Relaxed structures from a DFT study of interstitial H at the prismatic ⟨a⟩ edge dislocation in Zr (P63/mmc)

They can include metastable forms and reference structures, such as a clean host or a free molecule. Learned potentials proposed many of the starting structures, and made any amorphous part.

The defect in the dipole's cell (HZr648), relaxed in PBEsol with the first 426 atoms held:
649
Lattice="42.8226 0 0 1.4974 33.2304 0 0 0 10.2462" pbc="T T T"
Zr 22.397 1.718 0.001
Zr 38.797 1.658 0.001
Zr 19.105 1.843 0.001
Zr 42.098 1.768 0.001
Zr 2.595 1.905 0.001
Zr 5.899 1.98 0.001
Zr 9.207 1.999 0
Zr 12.515 1.992 0
Zr 15.815 1.95 0.001
Zr 27.325 4.314 0.002
Zr 30.59 4.271 0.002
Zr 33.858 4.281 0.002
Zr 37.131 4.336 0.002
Zr 24.057 4.397 0.002
Zr 40.414 4.427 0.001
Zr 20.778 4.509 0.001
Zr 0.894 4.551 0.001
Zr 17.471 4.646 0.001
Zr 4.231 4.682 0.001
Zr 7.544 4.727 0
Zr 10.853 4.735 0
Zr 14.162 4.714 0.001
Zr 28.981 7.032 0.002
Zr 32.212 7.011 0.002
Zr 35.45 7.041 0.002
Zr 25.745 7.098 0.002
Zr 38.702 7.116 0.001
Zr 22.488 7.199 0.002
Zr 41.988 7.227 0.001
Zr 19.185 7.325 0.002
Zr 2.51 7.369 0
Zr 5.886 7.537 -0.001
Zr 15.815 7.493 0.002
Zr 9.193 7.571 0
Zr 12.492 7.559 0
Zr 27.467 9.833 0.002
Zr 30.615 9.784 0.002
Zr 33.768 9.786 0.002
Zr 36.917 9.84 0.002
Zr 24.33 9.92 0.002
Zr 40.05 9.937 0.001
Zr 21.213 10.041 0.002
Zr 43.151 10.082 0
Zr 18.153 10.219 0.001
Zr 3.355 10.304 0
Zr 6.324 10.525 0
Zr 15.158 10.459 0
Zr 9.267 10.57 -0.001
Zr 12.204 10.558 0.001
Zr 25.98 12.685 0.002
Zr 38.373 12.695 0.002
Zr 22.896 12.801 0.002
Zr 41.447 12.831 0.001
Zr 1.659 13.036 0
Zr 19.847 12.976 0.001
Zr 4.687 13.236 0
Zr 16.818 13.181 0.001
Zr 7.727 13.33 0
Zr 10.751 13.344 0
Zr 13.777 13.309 0.001
Zr 21.46 15.733 0.001
Zr 42.86 15.772 0.001
Zr 18.414 15.911 0.001
Zr 3.085 15.954 0
Zr 15.351 16.044 0
Zr 6.154 16.076 0
Zr 9.221 16.135 0
Zr 12.281 16.124 0
Zr 1.485 18.677 0.001
Zr 19.999 18.65 0.001
Zr 4.565 18.797 0
Zr 16.923 18.771 0
Zr 7.654 18.88 0
Zr 10.747 18.906 0
Zr 13.839 18.861 0
Zr 2.952 21.513 0.001
Zr 18.519 21.497 0
Zr 6.061 21.604 0
Zr 12.302 21.647 0
Zr 15.416 21.59 0
Zr 9.18 21.653 0
Zr 4.434 24.31 0.001
Zr 17.028 24.303 0
Zr 7.579 24.374 0
Zr 10.735 24.395 0
Zr 13.888 24.37 0
Zr 2.624 26.989 0.001
Zr 18.805 26.991 0
Zr 5.873 27.066 0.001
Zr 9.109 27.109 0
Zr 12.341 27.111 0
Zr 15.57 27.069 0
Zr 20.538 29.638 0
Zr 43.692 29.613 0.001
Zr 4.163 29.723 0.001
Zr 17.263 29.738 0
Zr 7.441 29.791 0
Zr 10.717 29.817 0
Zr 13.992 29.8 0
Zr 41.984 32.232 0.001
Zr 22.217 32.285 0.001
Zr 2.478 32.367 0.001
Zr 18.929 32.405 0.001
Zr 5.774 32.464 0.001
Zr 9.064 32.509 0
Zr 12.359 32.514 0
Zr 15.648 32.483 0.001
Zr 20.722 0.927 2.562
Zr 40.465 0.885 2.563
Zr 0.959 1.019 2.562
Zr 17.437 1.04 2.562
Zr 4.252 1.104 2.562
Zr 7.548 1.144 2.562
Zr 10.858 1.146 2.562
Zr 14.158 1.115 2.562
Zr 35.497 3.45 2.563
Zr 25.674 3.481 2.563
Zr 38.778 3.525 2.563
Zr 22.4 3.577 2.563
Zr 42.074 3.641 2.563
Zr 19.111 3.702 2.562
Zr 2.565 3.772 2.562
Zr 5.868 3.815 2.562
Zr 9.192 3.811 2.562
Zr 12.52 3.81 2.562
Zr 15.829 3.793 2.562
Zr 30.59 6.118 2.563
Zr 33.822 6.127 2.563
Zr 24.126 6.227 2.563
Zr 27.36 6.154 2.563
Zr 37.06 6.177 2.563
Zr 20.871 6.325 2.563
Zr 40.314 6.259 2.563
Zr 0.78 6.364 2.562
Zr 4.149 6.444 2.561
Zr 7.514 6.436 2.561
Zr 10.855 6.436 2.562
Zr 14.204 6.439 2.563
Zr 17.565 6.43 2.563
Zr 32.183 8.837 2.564
Zr 25.886 8.916 2.563
Zr 29.029 8.854 2.564
Zr 35.339 8.866 2.564
Zr 38.481 8.937 2.563
Zr 22.765 9.011 2.563
Zr 41.598 9.038 2.562
Zr 19.672 9.122 2.563
Zr 1.852 9.156 2.561
Zr 7.788 9.242 2.561
Zr 10.742 9.245 2.56
Zr 13.693 9.245 2.559
Zr 4.849 9.253 2.56
Zr 16.643 9.253 2.563
Zr 27.494 11.63 2.563
Zr 30.61 11.58 2.564
Zr 33.733 11.583 2.563
Zr 36.851 11.641 2.563
Zr 24.39 11.719 2.563
Zr 39.957 11.738 2.563
Zr 21.299 11.835 2.563
Zr 43.042 11.869 2.562
Zr 3.256 12.031 2.561
Zr 18.245 11.991 2.562
Zr 6.252 12.135 2.561
Zr 9.245 12.12 2.561
Zr 12.247 12.128 2.562
Zr 15.234 12.129 2.562
Zr 22.905 14.56 2.562
Zr 41.419 14.58 2.563
Zr 19.847 14.716 2.562
Zr 1.649 14.751 2.562
Zr 4.686 14.91 2.562
Zr 16.806 14.877 2.562
Zr 7.721 14.977 2.562
Zr 10.741 14.984 2.562
Zr 13.764 14.97 2.562
Zr 18.396 17.64 2.562
Zr 3.083 17.668 2.562
Zr 6.146 17.778 2.561
Zr 9.209 17.829 2.561
Zr 12.265 17.821 2.561
Zr 15.333 17.754 2.562
Zr 1.455 20.429 2.563
Zr 20.008 20.408 2.561
Zr 16.929 20.532 2.562
Zr 4.534 20.555 2.562
Zr 7.631 20.631 2.562
Zr 13.832 20.615 2.561
Zr 10.731 20.654 2.562
Zr 2.863 23.314 2.562
Zr 18.584 23.295 2.561
Zr 6 23.404 2.562
Zr 12.303 23.443 2.561
Zr 15.45 23.387 2.561
Zr 9.15 23.45 2.561
Zr 4.234 26.131 2.562
Zr 17.187 26.119 2.561
Zr 7.483 26.199 2.562
Zr 10.718 26.221 2.562
Zr 13.95 26.192 2.561
Zr 2.528 28.824 2.562
Zr 18.88 28.819 2.561
Zr 5.808 28.908 2.562
Zr 15.611 28.906 2.561
Zr 9.079 28.956 2.562
Zr 12.346 28.957 2.561
Zr 20.542 31.496 2.562
Zr 43.67 31.486 2.562
Zr 4.143 31.59 2.562
Zr 17.265 31.596 2.562
Zr 7.425 31.656 2.562
Zr 10.708 31.683 2.562
Zr 13.991 31.662 2.562
Zr 22.397 1.718 5.124
Zr 38.797 1.658 5.125
Zr 19.105 1.843 5.124
Zr 42.098 1.768 5.124
Zr 2.595 1.905 5.124
Zr 5.899 1.98 5.124
Zr 9.207 1.999 5.123
Zr 12.515 1.992 5.123
Zr 15.815 1.95 5.124
Zr 27.325 4.314 5.125
Zr 30.59 4.271 5.125
Zr 33.857 4.28 5.125
Zr 37.131 4.336 5.125
Zr 24.057 4.397 5.125
Zr 40.414 4.427 5.124
Zr 20.778 4.509 5.124
Zr 0.894 4.551 5.124
Zr 17.471 4.646 5.124
Zr 4.231 4.682 5.124
Zr 7.544 4.728 5.123
Zr 10.853 4.735 5.123
Zr 14.162 4.714 5.124
Zr 28.981 7.032 5.125
Zr 32.212 7.011 5.125
Zr 35.45 7.041 5.125
Zr 25.745 7.098 5.125
Zr 38.702 7.116 5.125
Zr 22.489 7.199 5.125
Zr 41.988 7.227 5.124
Zr 19.185 7.325 5.125
Zr 2.51 7.369 5.123
Zr 5.886 7.537 5.122
Zr 15.815 7.493 5.125
Zr 9.193 7.571 5.123
Zr 12.492 7.559 5.123
Zr 27.467 9.833 5.125
Zr 30.615 9.784 5.125
Zr 33.768 9.786 5.125
Zr 36.917 9.84 5.125
Zr 24.33 9.92 5.125
Zr 40.05 9.937 5.124
Zr 21.213 10.041 5.125
Zr 43.151 10.082 5.123
Zr 18.153 10.219 5.124
Zr 3.355 10.304 5.123
Zr 6.324 10.525 5.123
Zr 15.158 10.459 5.123
Zr 9.267 10.57 5.123
Zr 12.204 10.558 5.124
Zr 25.98 12.685 5.125
Zr 38.373 12.694 5.125
Zr 22.896 12.801 5.125
Zr 41.447 12.831 5.124
Zr 1.659 13.036 5.123
Zr 19.847 12.975 5.125
Zr 4.687 13.236 5.123
Zr 16.818 13.181 5.124
Zr 7.727 13.33 5.123
Zr 10.75 13.344 5.123
Zr 13.776 13.309 5.124
Zr 21.46 15.733 5.124
Zr 42.86 15.772 5.124
Zr 18.414 15.911 5.124
Zr 3.085 15.954 5.123
Zr 15.351 16.044 5.124
Zr 6.154 16.076 5.123
Zr 9.221 16.135 5.123
Zr 12.281 16.124 5.123
Zr 1.485 18.677 5.124
Zr 19.999 18.65 5.124
Zr 4.565 18.797 5.123
Zr 16.923 18.771 5.124
Zr 7.654 18.88 5.123
Zr 10.747 18.906 5.123
Zr 13.839 18.861 5.123
Zr 2.952 21.513 5.124
Zr 18.519 21.497 5.123
Zr 6.061 21.604 5.123
Zr 12.302 21.647 5.123
Zr 15.416 21.59 5.123
Zr 9.18 21.653 5.123
Zr 4.434 24.31 5.124
Zr 17.028 24.303 5.123
Zr 7.579 24.374 5.123
Zr 10.735 24.395 5.123
Zr 13.888 24.37 5.123
Zr 2.624 26.989 5.124
Zr 18.805 26.991 5.123
Zr 5.873 27.066 5.124
Zr 9.109 27.109 5.123
Zr 12.341 27.111 5.123
Zr 15.57 27.069 5.123
Zr 20.538 29.638 5.123
Zr 43.693 29.613 5.124
Zr 4.163 29.723 5.124
Zr 17.263 29.738 5.123
Zr 7.441 29.791 5.123
Zr 10.717 29.817 5.123
Zr 13.992 29.8 5.123
Zr 41.984 32.232 5.124
Zr 22.217 32.285 5.124
Zr 2.478 32.367 5.124
Zr 18.929 32.405 5.124
Zr 5.774 32.464 5.124
Zr 9.064 32.509 5.124
Zr 12.359 32.514 5.123
Zr 15.648 32.483 5.124
Zr 20.722 0.927 7.685
Zr 40.465 0.885 7.686
Zr 0.959 1.019 7.685
Zr 17.437 1.04 7.685
Zr 4.252 1.104 7.685
Zr 7.547 1.144 7.685
Zr 10.857 1.146 7.685
Zr 14.158 1.115 7.685
Zr 35.497 3.45 7.686
Zr 25.674 3.481 7.686
Zr 38.778 3.526 7.686
Zr 22.4 3.577 7.686
Zr 42.074 3.641 7.686
Zr 19.111 3.702 7.685
Zr 2.565 3.772 7.686
Zr 5.868 3.815 7.685
Zr 9.192 3.811 7.685
Zr 12.52 3.81 7.685
Zr 15.829 3.793 7.685
Zr 30.59 6.118 7.686
Zr 33.822 6.127 7.686
Zr 24.126 6.227 7.686
Zr 27.36 6.154 7.686
Zr 37.06 6.177 7.686
Zr 20.871 6.325 7.686
Zr 40.314 6.259 7.686
Zr 0.78 6.364 7.685
Zr 4.149 6.444 7.684
Zr 7.513 6.436 7.684
Zr 10.855 6.436 7.685
Zr 14.203 6.439 7.686
Zr 17.565 6.43 7.686
Zr 32.183 8.837 7.687
Zr 25.886 8.916 7.686
Zr 29.029 8.854 7.687
Zr 35.339 8.866 7.687
Zr 38.481 8.937 7.686
Zr 22.765 9.011 7.686
Zr 41.598 9.038 7.685
Zr 19.672 9.122 7.686
Zr 1.852 9.156 7.684
Zr 7.788 9.242 7.684
Zr 10.742 9.245 7.683
Zr 13.693 9.245 7.682
Zr 4.849 9.253 7.683
Zr 16.643 9.253 7.686
Zr 27.495 11.63 7.686
Zr 30.61 11.58 7.687
Zr 33.733 11.583 7.687
Zr 36.851 11.641 7.686
Zr 24.39 11.719 7.686
Zr 39.957 11.738 7.686
Zr 21.299 11.835 7.686
Zr 43.042 11.869 7.685
Zr 3.256 12.031 7.684
Zr 18.245 11.991 7.685
Zr 6.252 12.135 7.684
Zr 9.245 12.12 7.684
Zr 12.247 12.129 7.685
Zr 15.234 12.129 7.685
Zr 22.905 14.56 7.686
Zr 41.419 14.58 7.686
Zr 19.847 14.716 7.685
Zr 1.649 14.751 7.685
Zr 4.686 14.91 7.685
Zr 16.806 14.877 7.685
Zr 7.721 14.977 7.685
Zr 10.741 14.984 7.685
Zr 13.764 14.969 7.685
Zr 18.396 17.64 7.685
Zr 3.083 17.668 7.685
Zr 6.146 17.778 7.684
Zr 9.209 17.829 7.684
Zr 12.265 17.821 7.684
Zr 15.333 17.754 7.685
Zr 1.455 20.429 7.686
Zr 20.008 20.408 7.684
Zr 16.929 20.532 7.684
Zr 4.534 20.555 7.685
Zr 7.631 20.631 7.685
Zr 13.832 20.615 7.684
Zr 10.731 20.654 7.685
Zr 2.863 23.314 7.685
Zr 18.584 23.295 7.684
Zr 6 23.404 7.685
Zr 12.303 23.443 7.684
Zr 15.45 23.387 7.684
Zr 9.15 23.45 7.684
Zr 4.234 26.131 7.685
Zr 17.187 26.119 7.684
Zr 7.483 26.199 7.685
Zr 10.719 26.221 7.684
Zr 13.95 26.192 7.684
Zr 2.528 28.824 7.685
Zr 18.88 28.819 7.685
Zr 5.808 28.908 7.685
Zr 15.611 28.906 7.684
Zr 9.079 28.956 7.684
Zr 12.346 28.957 7.685
Zr 20.542 31.496 7.685
Zr 43.67 31.486 7.686
Zr 4.143 31.59 7.685
Zr 17.265 31.596 7.685
Zr 7.425 31.656 7.685
Zr 10.708 31.683 7.685
Zr 13.991 31.662 7.685
Zr 32.232 1.548 0.003
Zr 25.671 1.623 0.002
Zr 28.947 1.562 0.003
Zr 35.515 1.585 0.003
Zr 29.077 12.606 0.001
Zr 32.177 12.575 0.001
Zr 35.278 12.608 0
Zr 36.757 15.468 -0.001
Zr 24.506 15.569 0.002
Zr 39.818 15.588 0.002
Zr 26.094 18.332 0.001
Zr 38.213 18.34 0.001
Zr 23.055 18.492 0.002
Zr 41.25 18.513 0.002
Zr 27.665 21.083 0.001
Zr 36.631 21.092 0
Zr 24.656 21.219 0.002
Zr 39.636 21.228 0.003
Zr 21.606 21.377 -0.001
Zr 42.684 21.39 0.001
Zr 29.194 23.995 0.022
Zr 35.094 24 0.015
Zr 23.234 24.094 0.002
Zr 41.043 24.1 0.004
Zr 1.311 24.213 0.001
Zr 20.146 24.205 0
Zr 25.382 26.785 0.002
Zr 32.095 26.793 0.017
Zr 38.813 26.785 0.003
Zr 22.065 26.892 0.001
Zr 42.166 26.886 0.002
Zr 27.108 29.435 0
Zr 30.422 29.42 0.007
Zr 33.758 29.419 0.005
Zr 37.083 29.422 -0.001
Zr 23.829 29.509 0.002
Zr 40.377 29.476 0.002
Zr 28.78 32.109 0.007
Zr 32.085 32.082 0.003
Zr 35.398 32.092 0.006
Zr 38.692 32.142 0.002
Zr 25.498 32.18 0.002
Zr 32.145 19.893 2.545
Zr 30.683 22.678 2.531
Zr 33.607 22.678 2.542
Zr 27.289 0.742 2.565
Zr 30.581 0.719 2.563
Zr 33.878 0.729 2.565
Zr 24.008 0.813 2.563
Zr 37.168 0.783 2.563
Zr 28.944 3.427 2.563
Zr 32.22 3.417 2.563
Zr 32.16 14.322 2.56
Zr 25.982 14.443 2.562
Zr 29.067 14.359 2.56
Zr 35.254 14.361 2.561
Zr 38.341 14.452 2.563
Zr 30.62 17.096 2.556
Zr 33.683 17.096 2.556
Zr 27.553 17.167 2.56
Zr 36.75 17.169 2.561
Zr 24.487 17.294 2.563
Zr 39.818 17.303 2.563
Zr 21.44 17.472 2.562
Zr 42.862 17.494 2.562
Zr 29.113 19.891 2.558
Zr 35.177 19.891 2.56
Zr 26.075 20.021 2.561
Zr 38.216 20.02 2.562
Zr 23.051 20.229 2.562
Zr 41.238 20.238 2.563
Zr 27.737 22.72 2.566
Zr 36.551 22.707 2.562
Zr 24.748 22.983 2.563
Zr 39.531 22.975 2.563
Zr 21.697 23.168 2.561
Zr 42.575 23.181 2.562
Zr 27.15 25.708 2.561
Zr 30.414 25.687 2.585
Zr 33.79 25.686 2.578
Zr 37.051 25.705 2.562
Zr 23.762 25.89 2.562
Zr 40.447 25.896 2.564
Zr 20.45 26.015 2.562
Zr 43.78 26.027 2.563
Zr 28.777 28.519 2.562
Zr 32.09 28.497 2.571
Zr 35.405 28.521 2.561
Zr 25.476 28.565 2.564
Zr 38.714 28.561 2.564
Zr 22.161 28.705 2.562
Zr 42.053 28.706 2.563
Zr 30.429 31.241 2.567
Zr 33.735 31.24 2.566
Zr 27.122 31.273 2.564
Zr 37.05 31.263 2.564
Zr 40.349 31.346 2.563
Zr 23.836 31.369 2.563
H 32.135 24.225 2.973
Zr 32.232 1.55 5.126
Zr 25.671 1.624 5.125
Zr 28.946 1.564 5.126
Zr 35.515 1.585 5.125
Zr 29.077 12.607 5.124
Zr 32.178 12.575 5.123
Zr 35.278 12.609 5.124
Zr 30.639 15.404 5.119
Zr 33.692 15.405 5.119
Zr 27.573 15.464 5.122
Zr 36.755 15.468 5.123
Zr 24.507 15.57 5.125
Zr 39.817 15.588 5.125
Zr 26.094 18.334 5.122
Zr 29.141 18.256 5.121
Zr 32.156 18.252 5.111
Zr 35.169 18.261 5.121
Zr 38.212 18.342 5.122
Zr 23.054 18.491 5.124
Zr 41.251 18.512 5.124
Zr 27.661 21.083 5.124
Zr 30.645 21.121 5.101
Zr 33.647 21.13 5.109
Zr 36.634 21.093 5.122
Zr 24.654 21.217 5.126
Zr 39.638 21.225 5.127
Zr 21.606 21.376 5.123
Zr 42.684 21.39 5.125
Zr 26.251 23.955 5.121
Zr 32.142 24.037 5.101
Zr 38.032 23.967 5.12
Zr 23.233 24.094 5.122
Zr 41.044 24.1 5.123
Zr 1.312 24.213 5.124
Zr 20.146 24.205 5.123
Zr 25.386 26.785 5.123
Zr 28.746 26.799 5.123
Zr 35.439 26.803 5.121
Zr 38.807 26.785 5.124
Zr 22.066 26.892 5.123
Zr 42.165 26.887 5.125
Zr 27.109 29.435 5.125
Zr 30.425 29.43 5.13
Zr 33.754 29.429 5.129
Zr 37.082 29.424 5.125
Zr 23.829 29.508 5.125
Zr 40.378 29.475 5.125
Zr 28.779 32.111 5.127
Zr 32.085 32.089 5.129
Zr 35.398 32.094 5.127
Zr 38.692 32.142 5.125
Zr 25.498 32.179 5.125
Zr 29.176 24.002 5.16
Zr 35.11 24.007 5.154
Zr 32.094 26.824 5.162
Zr 27.288 0.743 7.688
Zr 30.581 0.722 7.688
Zr 33.879 0.73 7.688
Zr 24.008 0.813 7.686
Zr 37.168 0.783 7.686
Zr 28.944 3.428 7.687
Zr 32.221 3.417 7.687
Zr 32.16 14.322 7.683
Zr 25.982 14.444 7.685
Zr 29.068 14.359 7.683
Zr 35.254 14.362 7.684
Zr 38.341 14.452 7.686
Zr 30.622 17.097 7.678
Zr 33.68 17.098 7.678
Zr 27.553 17.172 7.681
Zr 36.75 17.174 7.682
Zr 24.488 17.295 7.686
Zr 39.817 17.304 7.686
Zr 21.441 17.472 7.686
Zr 42.861 17.494 7.686
Zr 29.126 19.907 7.678
Zr 32.145 19.883 7.667
Zr 35.164 19.907 7.68
Zr 26.081 20.022 7.686
Zr 38.21 20.021 7.686
Zr 23.053 20.227 7.686
Zr 41.236 20.235 7.687
Zr 27.724 22.734 7.69
Zr 30.672 22.66 7.663
Zr 33.622 22.658 7.673
Zr 36.566 22.72 7.686
Zr 24.742 22.986 7.686
Zr 39.537 22.978 7.687
Zr 21.696 23.17 7.684
Zr 42.575 23.183 7.686
Zr 27.137 25.707 7.685
Zr 30.449 25.673 7.702
Zr 33.753 25.673 7.698
Zr 37.061 25.702 7.685
Zr 23.758 25.889 7.684
Zr 40.45 25.896 7.685
Zr 20.448 26.015 7.684
Zr 43.782 26.028 7.685
Zr 28.779 28.517 7.684
Zr 32.089 28.519 7.703
Zr 35.403 28.517 7.683
Zr 25.474 28.563 7.686
Zr 38.715 28.559 7.686
Zr 22.16 28.706 7.685
Zr 42.054 28.707 7.686
Zr 30.422 31.246 7.692
Zr 33.742 31.244 7.691
Zr 27.122 31.274 7.688
Zr 37.049 31.263 7.687
Zr 40.349 31.346 7.686
Zr 23.836 31.368 7.686
Zr 32.143 23.986 10.115
Zr 30.638 15.402 10.242
Zr 33.693 15.402 10.242
Zr 27.572 15.463 10.245
Zr 32.156 18.243 10.235
Zr 29.137 18.251 10.239
Zr 35.173 18.256 10.24
Zr 30.645 21.101 10.233
Zr 33.648 21.108 10.241
Zr 26.255 23.958 10.244
Zr 38.029 23.971 10.245
Zr 28.739 26.798 10.244
Zr 35.449 26.802 10.244
